Computed values

Crystal  Symmetry  Case  Functional  Remark  Result
Si(SiH3)2F-H + CH3COOOH reaction (Si-H oxidation in water, cluster model of Si)  -  extra explicit H2O: 3, etchant: 1 mol/L, reaction type: multistep oxidation  LC-ωPBE-D3(BJ)/SMD//B3LYP-D4  this method missed its lab check; the change with temperature is unreliable  log10 k (Eyring, per bond, k in s⁻¹, 80 °C, 1 M etchant) -3.8
C dangling bond (backed by three Si) near the interface of nitrided SiO2 on 4H-SiC(11-20)  -  0.7 Å into the 4H-SiC from interface 2, total charge 0, reaction: C• + H2 → C-H + H  r2SCAN + harmonic transition-state theory  one path at one site in one model; only H's modes are counted; no tunnelling; the same calculation in HSE06 missed its lab check  ratio of forward rate constants for H and D, k_f(H)/k_f(D), at 125 °C 3.6; ratio of forward rate constants for H and D, k_f(H)/k_f(D), at 400 °C 2.6; factor by which the reverse reaction is faster with hydrogen than with deuterium at 125 °C 2.4; factor by which the reverse reaction is faster with hydrogen than with deuterium at 400 °C 1.9
organosilicate glass (SiCOH) with one methyl group to each Si (modelled as Si22C22O33H66)  -  reaction Si-O + HBr → Si-Br + H-O of one molecule with one Si-O bond, at one 1.63 Å bond picked as typical, with the attacked Si bonded to 3 O and 1 C, and the leaving O to 2 Si at an angle of 133° to the bond, at the transition state  r2SCAN+rVV10  the glass is a bond-switching model  Bader charge on the attacked Si atom 3.01 e; atoms-in-molecules (AIM) net charge of the leaving oxygen -1.53 e; Bader charge of the bromine from the molecule -0.66 e; atoms-in-molecules (AIM) net charge of the transferred hydrogen 0.65 e
InGaZnO4  P2/m  Al on Zn's site next to a vacancy of Zn, with its cations ordered, in its lowest form at each charge  DD-r2SCAN  not checked against measurements  P_min (q = -1, E_F at VBM), lowest principal value of the elastic dipole tensor P_ij (P > 0 for expansion) -10.3 eV; intermediate principal double-force moment of the defect (elastic dipole, positive = expansive), charge -1, Fermi level at the top of the valence band -6.5 eV; largest principal elastic dipole component, q = -1, Fermi level referenced to and set at the VBM (positive sign for lattice dilation) -5.6 eV
amorphous 2:2:1 indium-gallium-zinc oxide  -  metal atom (of those within 4 Å) whose 1s level changes most at interstitial H (charge +1)  DFT (r2SCAN)  such values missed their lab check; a learned potential made the glass; some sites include a lasting rearrangement of the glass  mean absolute ⁶⁷Zn quadrupolar coupling constant C_Q over 10 sites where that atom is Zn 23.1 MHz; lowest absolute value of C_Q(⁶⁷Zn) across 10 Zn-occupied sites 12.6 MHz; maximum magnitude of the ⁶⁷Zn quadrupolar coupling constant C_Q over 10 sites where that atom is Zn 34.4 MHz; standard deviation (1σ) of the magnitude of the ⁶⁷Zn quadrupolar coupling constant C_Q over 10 Zn sites 6.1 MHz; magnitude of the ⁷¹Ga quadrupole coupling constant C_Q, averaged over 11 sites where the metal is Ga 21.5 MHz; ⁷¹Ga QCC magnitude (C_Q), min. of 11 sites where the metal is Ga 12.6 MHz
F on O's site in amorphous In-Ga oxide (In:Ga = 1:2)  -  at an O site originally bonded to Ga at 1.88 Å, Ga at 1.94 Å, Ga at 2.03 Å, Ga at 2.07 Å  DFT (r2SCAN)  a learned potential made the glass; not checked against measurements; one site in one model; includes a lasting rearrangement of the glass  trap depth E_c − E_t (−1/+1) -0.75 eV
hydroxylated monoclinic HfO2(-111) surface (2.3 terminal OH/nm², 2.3 bridging OH/nm²)  -  C atom (bonded to H and 3 F) of intact adsorbed CHF3, surface coverage 0.76 nm⁻²  r2SCAN on r2SCAN+rVV10 geometries  less sure, as electrons probably drifted into a level that the hole pulls down  Bader charge on C in the core-hole state, including the charge of the hole 0.87 e; extra electrons in the adsorbate's Bader volumes with the core hole relative to the ground state (overestimate of charge transfer) 0.13
a regular Ga-O bond near the interface of amorphous Al2O3 on amorphous In3GaZn2O8  -  0.4 Å into the amorphous Al2O3 from interface 1, total charge 0, reaction: Ga-O + H2O → Ga-OH + H-O  HISS + transition-state theory with a kT/h prefactor  one path at one site in one model; not checked against measurements  log10 of the ZPE-corrected forward rate constant in s⁻¹ at 125 °C 4.0; log10 of the ZPE-corrected forward rate constant in s⁻¹ at 400 °C 7.9
amorphous 10:1:1 indium-gallium-zinc oxide  -  O atom (bonded to 4 In; 2.36 Å from the defect) at an O vacancy holding one H (charge -1; as H on metal; the missing O was bonded to 4 In; nearest metals In at 2.2 Å, In at 2.4 Å, In at 2.5 Å, In at 2.6 Å and In at 2.6 Å)  DFT (r2SCAN)  not checked against measurements; a learned potential made the glass; it may ionize in a larger cell; metals trap two of the electrons, and in HSE06 such forms are almost never as stable as charge +1; without the cell's charged background, about 0.2 eV higher per unit of positive charge; with the core hole its sign may differ  initial-state O 1s binding energy relative to the average for oxygen in the defect-free film 0.33 eV; initial-state chemical shift of the O 1s XPS binding energy from the same atom's defect-free value 0.16 eV
NiAl  Pm-3m, cubic  (4 4 -1) face, unreconstructed stepped surface with (110) terraces, edge termination favoured by PBEsol at midpoint chemical potentials, minimum coordination number 7 (on Al), Al-enriched by 0.5 atoms per period vs. bulk and terraces  RPBE on rescaled PBEsol geometries  not checked against measurements  specific surface energy (chemical potentials midway between the pure elements' limits) 1.6 J m-2
layered hexagonal (held flat) GaN with Sc on 50% of the cation sites  -  clamped to the wurtzite phase's (0001) plane at 0% biaxial strain, one quasi-random Ga24Sc24N48 cell  DFT (LDA)  not checked against measurements  lattice constant a 3.358 angstrom; c-axis lattice parameter 4.618 angstrom
gas-phase reaction PH2(iBu) → PH2 + iBu  -  -  PBE0-D3(BJ)  -  interatomic distance from phosphorus to the carbon atom of the leaving ligand in the reactant 1.851 angstrom; total Wiberg-Mayer bond order to the dissociating ligand 1.00; relaxed bond stiffness (inverse compliance) of the bond being cleaved 271 N/m; atoms-in-molecules (AIM) charge on the leaving ligand in the reactant -0.45 e; electronic dissociation energy to unrelaxed fragments 341 kJ mol⁻¹